Calculated properties

2H-AlP | PBE+D3(BJ) | Debye temperature from elastic constants 541.4 K; vs expt.: AlP (F-43m): Debye temperature = 687 K (300 K)